Calculated properties

1. Cr3Si-type V₃Au, vanadium-site chromium, 1 in 24: PBEsol cell parameter a 4.804 Å, ⟨dNN⟩ (dopant site, 14-fold coordination) 2.782 Å, volume change per atom -0.266 %